First-principles data

[PBEsol] Ga3 In1 P1 Sb3 (Amm2, no. 38), (100) in-plane biaxial strain of +3%: ΔE vs. the undeformed cell = 16.12 meV atom⁻¹, average of the two in-plane principal stresses (tension taken as positive) = 3.046 GPa
[PET-MAD-S 1.6 (machine-learned potential)] Pd (Fm-3m), -0.75% biaxial strain in the (111) plane: ΔE vs. the undeformed cell = 1.369 meV atom⁻¹, average of the two in-plane principal stresses (tension taken as positive) = -2.081 GPa
[MACE-MPA-0 (machine-learned potential)] Si3 Sn5 (P-4m2, no. 115), [110]–[001] shear strain: +2.25%: ΔE vs. the undeformed cell = 0.878 meV atom⁻¹, τ_shear = 0.437 GPa
[MACE-MPA-0 (machine-learned potential)] Mg2Zn3S5 (Imm2), -0.5% uniaxial strain along [010]: ΔE vs. the undeformed cell = 0.114 meV atom⁻¹, uniaxial stress σ (positive in tension) = -0.344 GPa